Formula & Symmetry & System & Functional & Remark & Result \\
\hline
vacancy of Sb in free-standing monolayer antimonene (buckled honeycomb) & - & - & dielectric-dependent range-separated hybrid r2SCAN & such values missed their lab check & charge-state transition level (-1/0) referenced to the VBM 1.79 eV; charge-state transition level (-1/0) under the CBM 0.74 eV; Fermi-level position of the 0/-1 charge-state transition, with the vacuum level as zero -3.84 eV \\
ferroelectric LiNbO$_{3}$ & - & tungsten substituting for lithium & HSE06 hybrid DFT & spin-orbit coupling matters here, and is left out; less sure for a partly filled d or f shell; a charge may not be stable; the host's gap is unsure & charge-state transition level (+3/+4) referenced to the VBM 3.78 eV; charge-state transition level (+3/+4) under the CBM 1.45 eV; charge-state transition level (+2/+3) referenced to the VBM 3.84 eV; charge-state transition level (+2/+3) under the CBM 1.39 eV; charge-state transition level (+1/+2) referenced to the VBM 4.08 eV; charge-state transition level (+1/+2) under the CBM 1.15 eV \\
Si & - & arsenic–vacancy pair (E center), total spin moment of 1 μB in the 0 charge state and 0 μB in the -1 charge state & DD-r2SCAN & the spin is unsure & charge-state transition level (-1/0) referenced to the VBM 0.83 eV; charge-state transition level (-1/0) under the CBM 0.32 eV \\
monoclinic ZrO$_{2}$ & - & nickel substituting for zirconium & DD-RSH-CAM & less sure for a partly filled d or f shell; this method missed its lab check & charge-state transition level (+1/+2) referenced to the VBM 1.19 eV; charge-state transition level (+1/+2) under the CBM 5.10 eV; charge-state transition level (-2/+1) referenced to the VBM 1.86 eV; charge-state transition level (-2/+1) under the CBM 4.42 eV \\
monoclinic HfO$_{2}$ & - & hafnium self-interstitial, total spin moment of 0 μB in the +2 charge state and 1 μB in the +1 charge state & r2SCAN meta-GGA & this method missed its lab check & charge-state transition level (+1/+2) referenced to the VBM 3.47 eV; charge-state transition level (+1/+2) under the CBM 1.12 eV \\
zinc-blende InP & F-43m & Au on In's site & G0W0@r2SCAN + r2SCAN+rVV10 relaxation energies & spin-orbit coupling matters here, and is left out; less sure for a partly filled d or f shell; not converged with the cell's size; not checked against measurements & charge-state transition level (-2/-1) referenced to the VBM 0.95 eV \\
monoclinic ordered Ga$_{0.125}$Al$_{0.875}$N & Cm, No. 8 & hydrogen in an interstitial position, ordered alloy & DD-RSH-CAM & a lower state may be missing; this method missed its lab check & charge-state transition level (-1/+1) referenced to the VBM 3.79 eV; charge-state transition level (-1/+1) under the CBM 2.20 eV \\
monoclinic InGaZnO$_{4}$ & P2/m, No. 10 & silver substituting for gallium, ordered cation arrangement, net magnetization 1 μB (q = +1), 0 μB (q = 0) & DD-r2SCAN & - & charge-state transition level (0/+1) referenced to the VBM 0.88 eV; charge-state transition level (0/+1) under the CBM 3.20 eV \\
α-Al$_{2}$O$_{3}$ & - & chromium substituting for aluminum, most stable geometry for each charge state & r2SCAN meta-GGA & not checked against measurements & charge-state transition level (-1/0) referenced to the VBM 5.51 eV; dε(0/-1)/dP, referenced to the VBM 28 meV/GPa; pressure coefficient of E$_{C}$ − ε(0/-1) 22 meV/GPa \\
BN & F-43m & C on N's site next to a vacancy of B, in its lowest form at each charge & HSE06 hybrid DFT & not checked against measurements & charge-state transition level (-2/-1) referenced to the VBM 2.72 eV; dε(-1/-2)/dP, referenced to the VBM 4 meV/GPa; pressure coefficient of E$_{C}$ − ε(-1/-2) -1 meV/GPa \\
C & Fd-3m & Cd on C's site & r2SCAN with HSE06 band edges & a charge may not be stable; the host's gap may be too narrow & charge-state transition level (+1/+2) referenced to the VBM 0.13 eV; charge-state transition level (+1/+2) under the CBM 5.17 eV \\
N dopant at the O site of amorphous In-Zn-O with cation ratio In:Zn = 1:2 & - & at an O site originally bonded to Zn at 1.93 Å, Zn at 2.07 Å, Zn at 2.07 Å, Zn at 2.15 Å, Zn at 2.16 Å & HSE06 hybrid DFT & a learned potential made the glass; not checked against measurements, and a related check on crystals missed; one site in one model & charge-state transition level (-1/+1) referenced to the VBM 1.33 eV \\
rhombohedral YOF & R$\bar{3}$m, No. 166 & tin substituting for yttrium & r2SCAN with HSE06 band edges & the host's gap may be too narrow; this method missed its lab check & charge-state transition level (-1/+1) referenced to the VBM 3.66 eV; charge-state transition level (-1/+1) under the CBM 2.98 eV \\
Ge_S in free-standing monolayer 1T-HfS$_{2}$ & - & - & r2SCAN+rVV10 with spin–orbit coupling & a shallow level, mostly set by the cell's size; depends on the cell's size; such values missed their lab check & charge-state transition level (+1/+2) referenced to the VBM 0.98 eV; charge-state transition level (+1/+2) under the CBM 0.58 eV; Fermi-level position of the +2/+1 charge-state transition, with the vacuum level as zero -5.66 eV \\
monoclinic YAl$_{3}$N$_{4}$ & Cm, No. 8 & cobalt in an interstitial position, ordered alloy & G0W0@r2SCAN + r2SCAN relaxation energies & a lower state may be missing; less sure for a partly filled d or f shell; the host's gap may be too narrow; not converged with the cell's size; not checked against measurements & charge-state transition level (-1/0) referenced to the VBM 3.38 eV \\
monoclinic ordered In$_{0.125}$Al$_{0.875}$N & Cm, No. 8 & chromium substituting for indium, ordered alloy & HSE06 hybrid DFT & less sure for a partly filled d or f shell; a charge may not be stable; the host's gap may be too narrow; this method missed its lab check & charge-state transition level (+1/+2) referenced to the VBM 0.09 eV; charge-state transition level (+1/+2) under the CBM 4.46 eV \\
4H-SiC & P6$_{3}$mc, No. 186 & complex of nitrogen substituting for carbon and oxygen in an interstitial position, most stable geometry for each charge state & DD-r2SCAN & its two charges lie on unlike sites or axes; not checked against measurements & charge-state transition level (-1/+1) referenced to the VBM 1.95 eV; dε(+1/-1)/dP, referenced to the VBM 1 meV/GPa; pressure coefficient of E$_{C}$ − ε(+1/-1) 2 meV/GPa \\
2H-MoSe$_{2}$ & - & aluminum in an interstitial position & DD-RSH-CAM & a lower state may be missing; a charge may not be stable; this method missed its lab check & charge-state transition level (+2/+3) referenced to the VBM 0.05 eV; charge-state transition level (+2/+3) under the CBM 1.34 eV \\
β-Ga$_{2}$O$_{3}$ & - & nitrogen in an interstitial position, total spin moment of 1 μB in the +4 charge state and 0 μB in the +3 charge state & r2SCAN meta-GGA & the same atoms are lower as another defect; one charge would lose its carrier to a band; this method missed its lab check & charge-state transition level (+3/+4) referenced to the VBM -0.47 eV; charge-state transition level (+3/+4) under the CBM 3.49 eV \\
α-Sb$_{2}$Te$_{3}$ & - & germanium substituting for antimony & r2SCAN+rVV10 with HSE06 band edges + a hydrogenic model with r2SCAN's band mass & an unsure finite-size correction; spin-orbit coupling matters here, and is left out; this method missed its lab check & charge-state transition level (-1/0) referenced to the VBM 0.00 eV; charge-state transition level (-1/0) under the CBM 0.43 eV \\
cubic SrTiO$_{3}$ & - & chromium in an interstitial position & r2SCAN with HSE06 band edges & a lower state may be missing; less sure for a partly filled d or f shell; a charge may not be stable; the host's gap is unsure & charge-state transition level (+3/+4) referenced to the VBM 1.74 eV; charge-state transition level (+3/+4) under the CBM 1.59 eV; charge-state transition level (+2/+3) referenced to the VBM 1.75 eV; charge-state transition level (+2/+3) under the CBM 1.58 eV \\
interstitial C inside the layer in free-standing monolayer 2H-MoTe2 & - & - & dielectric-dependent range-separated hybrid r2SCAN & such values missed their lab check & charge-state transition level (+1/+2) referenced to the VBM 0.10 eV; charge-state transition level (+1/+2) under the CBM 1.80 eV; Fermi-level position of the +2/+1 charge-state transition, with the vacuum level as zero -5.29 eV; charge-state transition level (0/+1) referenced to the VBM 0.46 eV; charge-state transition level (0/+1) under the CBM 1.45 eV; Fermi-level position of the +1/0 charge-state transition, with the vacuum level as zero -4.94 eV \\
GaN & - & iron in an interstitial position, most stable geometry for each charge state & HSE06 hybrid DFT & not checked against measurements & charge-state transition level (+2/+3) referenced to the VBM 0.14 eV; dε(+3/+2)/dP, referenced to the VBM -14 meV/GPa; pressure coefficient of E$_{C}$ − ε(+3/+2) 52 meV/GPa \\
cubic ordered In$_{0.75}$Al$_{0.25}$As & P$\bar{4}$3m, No. 215 & germanium substituting for indium, ordered alloy & DD-RSH-CAM + a hydrogenic model with r2SCAN's band mass & spin-orbit coupling matters here, and is left out; this method missed its lab check & charge-state transition level (0/+1) referenced to the VBM 1.15 eV; charge-state transition level (0/+1) under the CBM 0.00 eV \\
(Ti_WV_Se) pair in suspended monolayer 2H-WSe$_{2}$ & - & - & dielectric-dependent range-separated hybrid r2SCAN & such values missed their lab check & charge-state transition level (-2/-1) referenced to the VBM 1.86 eV; charge-state transition level (-2/-1) under the CBM 0.71 eV; Fermi-level position of the -1/-2 charge-state transition, with the vacuum level as zero -3.90 eV \\
Cl-for-Se substitution in suspended single-layer SnSe with puckered (phosphorene-like) structure & - & - & HSE06 hybrid DFT & a shallow level, mostly set by the cell's size; depends on the cell's size; one charge is never the lowest in HSE06 (negative U); such values missed their lab check & charge-state transition level (0/+1) referenced to the VBM 1.32 eV; charge-state transition level (0/+1) under the CBM 0.28 eV; Fermi-level position of the +1/0 charge-state transition, with the vacuum level as zero -3.45 eV \\
GaAs & - & gallium vacancy, most stable geometry for each charge state & r2SCAN meta-GGA & - & charge-state transition level (-3/-2) referenced to the VBM 0.55 eV; dε(-2/-3)/dP, referenced to the VBM 4 meV/GPa; pressure coefficient of E$_{C}$ − ε(-2/-3) 107 meV/GPa \\
monoclinic B$_{4}$C & Cm, No. 8 & silicon in an interstitial position & r2SCAN with HSE06 band edges & a lower state may be missing; the guest may have taken a host atom's site; an unsure finite-size correction; the host's gap may be too narrow & charge-state transition level (0/+2) referenced to the VBM 0.94 eV; charge-state transition level (0/+2) under the CBM 2.85 eV \\
ferroelectric LiTaO$_{3}$ & R3c, No. 161 & arsenic in an interstitial position & r2SCAN with HSE06 band edges & a lower state may be missing; the host's gap is unsure; the guest may have taken a host atom's site & charge-state transition level (+1/+3) referenced to the VBM 4.19 eV; charge-state transition level (+1/+3) under the CBM 1.25 eV; charge-state transition level (-1/+1) referenced to the VBM 4.24 eV; charge-state transition level (-1/+1) under the CBM 1.20 eV \\
3R-MoS$_{2}$ & - & nickel in an interstitial position & HSE06 hybrid DFT & a lower state may be missing; less sure for a partly filled d or f shell; this method missed its lab check & charge-state transition level (0/+1) referenced to the VBM 0.52 eV; charge-state transition level (0/+1) under the CBM 0.82 eV \\
beta-Si3N4 & P63/m & Ta on Si's site, net spin 1 μB at charge 0 and 0 μB at charge -1 & r2SCAN meta-GGA & the spin is unsure; this method missed its lab check & charge-state transition level (-1/0) referenced to the VBM 3.68 eV; charge-state transition level (-1/0) under the CBM 1.30 eV \\
rutile TiO2 & P42/mnm & Gd on Ti's site & r2SCAN with HSE06 band edges & the host's gap is unsure; the carriers probably lie mostly on the host's atoms; this method missed its lab check; 4f levels left out & charge-state transition level (-1/+1) referenced to the VBM 0.53 eV; charge-state transition level (-1/+1) under the CBM 2.85 eV \\